r²SCAN predicts that V2CrFe (No. 123) has a volume-normalised absorption cross-section of a small spherical particle in water over 400–700 nm of 8.3 μm²/μm³ and a volume-normalised absorption cross-section of a small spherical particle in water over 700–1350 nm of 4.2 μm²/μm³. r²SCAN predicts that Ta4Nb5Ru (P4/mmm) has a volume-normalised absorption cross-section of a small spherical particle in water over 400–700 nm of 14 μm²/μm³ and a volume-normalised absorption cross-section of a small spherical particle in water over 700–1350 nm of 3.9 μm²/μm³. r²SCAN predicts that BaPdPtAl5 (No. 44) has a volume-normalised absorption cross-section of a small spherical particle in water over 400–700 nm of 19 μm²/μm³ and a volume-normalised absorption cross-section of a small spherical particle in water over 700–1350 nm of 5.0 μm²/μm³. r²SCAN predicts that Ba2Al3Si (No. 25) has a volume-normalised absorption cross-section of a small spherical particle in water over 400–700 nm of 12 μm²/μm³ and a volume-normalised absorption cross-section of a small spherical particle in water over 700–1350 nm of 5.7 μm²/μm³. r2SCAN+rVV10 predicts that La4P2TeSe (No. 10) has a volume-normalised absorption cross-section of a small spherical particle in water over 400–700 nm of 7.9 μm²/μm³ and a volume-normalised absorption cross-section of a small spherical particle in water over 700–1350 nm of 20 μm²/μm³. r²SCAN predicts that LaRhIrSnP (P4/nmm) has a volume-normalised absorption cross-section of a small spherical particle in water over 400–700 nm of 15 μm²/μm³ and a volume-normalised absorption cross-section of a small spherical particle in water over 700–1350 nm of 6.3 μm²/μm³. r²SCAN predicts that Ba3In4Sn2 (No. 12) has a volume-normalised absorption cross-section of a small spherical particle in water over 400–700 nm of 14 μm²/μm³ and a volume-normalised absorption cross-section of a small spherical particle in water over 700–1350 nm of 5.5 μm²/μm³. r²SCAN gives Sc2Pd4CuSn (No. 166) a volume-normalised absorption cross-section of a small spherical particle in water over 400–700 nm of 20 μm²/μm³ and a volume-normalised absorption cross-section of a small spherical particle in water over 700–1350 nm of 6.3 μm²/μm³.